First-principles data

At the r²SCAN+D3(BJ) level, a gallium atom occupying an indium lattice site in Ag2In2Se3Te (#5) (substituted fraction x = 1/8) shows a substitution energy of 0.0 eV.
At the TM level, the (100) surface of Zr2InAl (I-4m2) (4.1 Å film) shows an E_vac − EF of 3.8 eV.
According to DFT (r2SCAN), Li6AsPS2Se6 (Cm) has a harmonic average of the effective mass of holes over crystal directions of 1.147 mₑ and an energy relative to the composition-weighted average of Li3PSSe3 and Li3AsSSe3 in their Cm forms of 0.360 meV/atom.
At the DFT-PBEsol level, a neutral N vacancy (4-fold site) in ScAlN2 (Pmc21) (32-atom cell) (remark: doubtful: the moment doesn't fit the electron count, so bands are partly filled on this k-mesh) shows a total magnetic moment per cell of 0.778 Bohr magnetons and a largest local spin magnetic moment μ_spin of 0.081 Bohr magnetons.